First-principles data

LiInSe2 [P-4m2]; r2SCAN+rVV10; compression modulus 38 GPa
In$_{14}$AlSb$_{3}$As$_{12}$ [I$\bar{4}$, #82]; the study of doping limits (r2SCAN, against HSE06's band edges); VBM-referenced Fermi energy at the hole-doping limit -0.39 eV; upper limit of the Fermi level under n-type doping, measured down from the CBM -1.09 eV
AgScZrTiTe$_{6}$ [P312, #149]; r²SCAN; V/N 29.2 Å3/atom
Rb$_{2}$HgSe$_{2}$ [C2/m, #12]; r2SCAN+rVV10, from the elastic constants; longitudinal sound velocity v$_{l}$ (polycrystalline average) 1.98 km s⁻¹; shear-wave speed in the polycrystal 1.02 km s⁻¹; elastic Debye temperature 91 K
rutile niobium dioxide(100) surface [P4$_{2}$/mnm, #136]; BEEF-vdW, on RPBE's structures; BEEF-vdW hydrogen adsorption energy E$_{ads}$ 0.36 eV
Au$_{2}$Sn$_{3}$ [P6$_{3}$/mmc, #194]; r²SCAN; magnetic moment 0.00 μ_B/atom
Be$_{2}$SiS$_{2}$Br$_{4}$ [Fdd2, #43]; r²SCAN; E$_{f}$ -0.99 eV per atom
GdY$_{6}$HfSi$_{8}$O$_{28}$ [P1, #1]; r²SCAN; shear modulus G 62 GPa; elastic modulus 157 GPa
Al2TaVN4 [Pmmn], (101) surface; r²SCAN; surface energy γ 2.45 J/m^2
Zn$_{2}$TeO$_{5}$ [Cmcm, #63]; HSE06; V/N 12.4 Å3/atom
B20 ruthenium monosilicide(100) surface; BEEF-vdW, on RPBE's structures; BEEF-vdW hydrogen adsorption energy E$_{ads}$ -0.17 eV
ScSiTeSe$_{2}$ [P$\bar{1}$, #2]; r2SCAN+rVV10; compression modulus 28 GPa
Cu2GeTe2S [Imm2], (121) surface; r²SCAN; surface energy γ 0.38 J/m^2
KSc$_{5}$Ir$_{4}$Au$_{2}$ [P4/mmm, #123]; PBEsol; E$_{f}$ -0.83 eV per atom
Ca$_{14}$Ti$_{13}$H$_{4}$O$_{38}$ [Pm, #6]; r2SCAN+U; density ρ 3.79 g/cm3; energy relative to competing phases 28 meV/atom
RuIr$_{2}$Ga$_{4}$Sn [Pnn2, #34]; r²SCAN; V/N 15.7 Å3/atom
Ni$_{6}$PtO$_{8}$ [Fm$\bar{3}$m, #225]; r2SCAN+U; max. atomic moment 1.67 μB; volume magnetization μ$_{0M}$ 0.00 T; energy change from FM to the most stable non-FM ordering -97 meV per magnetic atom
irarsite (IrAsS) [P2$_{1}$3, #198], $\mathrm{Ge_{As}}$ defect; the study of a defect (r2SCAN+rVV10, along one configuration coordinate); room-temperature linewidth of the acceptor emission band 0.15 eV
Sr$_{2}$PdSe [I4$_{1}$/amd, #141]; r²SCAN; E$_{f}$ -1.35 eV per atom
Sn$_{2}$GeO$_{6}$(10$\bar{1}$) surface [P2$_{1}$/c, #14]; r2SCAN+rVV10; surface energy γ 1.65 J/m^2
GeAs$_{2}$O$_{7}$ [Pa$\bar{3}$, #205]; HSE06; theoretical smallest direct gap 4.31 eV; theoretical E$_{g}$^SOC 4.31 eV
KY$_{4}$Th$_{3}$As$_{6}$Te$_{2}$ [R$\bar{3}$m, #166]; PBEsol; magnetic moment 0.00 μ_B/atom
TlSe-type thallium indium disulfide(110) surface [I4/mcm, #140]; r2SCAN+rVV10; surface energy γ 0.31 J/m^2
Pd4AsS7 [P1]; r²SCAN; shear modulus G 31 GPa; elastic modulus 77 GPa
Ca11CdW2O12F12 [P1]; r2SCAN+rVV10; compression modulus 106 GPa
MoFeP [Pnma, #62]; r²SCAN; compression modulus 284 GPa
Zn$_{3}$BeTe$_{4}$ [P3m1, #156]; HSE06 with spin-orbit coupling; minimum direct gap minus fundamental gap from HSE06 with spin-orbit coupling 0.00 eV; decrease in the HSE06 bandgap on including SOC 0.33 eV
CsSc11Te8Se8 [R-3m]; r2SCAN+rVV10; compression modulus 23 GPa
BiZnO2Cl [P4mm], (100) surface; r²SCAN; surface energy γ 0.62 J/m^2
Zn$_{5}$In$_{4}$As$_{4}$Te$_{5}$ [Imm2, #44]; HSE06; theoretical E$_{gap}$ 1.32 eV
PbNi$_{19}$O$_{20}$ [P4/nmm, #129]; r2SCAN+U; E$_{f}$ -1.21 eV per atom
Y2W3O12 [R-3c]; r²SCAN; density ρ 4.10 g/cm3; energy relative to competing phases 17 meV/atom; cohesive energy of the solid 6.74 eV per atom; vs observed: Y2W3O12 (Pbcn): density 4.4 g/cm³